{"compound": "monoclinic (P21/c) Hf0.5Zr0.5O2 with S on 6.25% of the anion sites", "system": "stress-free, one quasi-random Hf16Zr16O60S4 cell", "method": "r2SCAN+rVV10", "remark": "not checked against measurements", "B_VRH [GPa]": 184, "Hill average of the shear modulus, μ_H [GPa]": 93}
{"compound": "H-terminated Si(100)-(2×1), one H per surface dimer atom", "system": "reaction Si-H* + BCl3 → Si-Cl* + BHCl2, 1.18 nm² cell, gas at 10 Pa", "method": "transition-state theory on ωB97M-V//r2SCAN+rVV10", "remark": "r2SCAN+rVV10 missed its lab check on sticking probabilities", "Arrhenius activation energy E_a with the adsorbed state as initial state, T = 250 °C [eV]": 0.70, "log10 of the rate constant from the adsorbed state in s⁻¹ at 250 °C": 4.9, "log10(k_−1/s⁻¹) for the reverse step at 250 °C": 4.5, "log10 of the reaction probability per impingement at T = 250 °C": -8.4}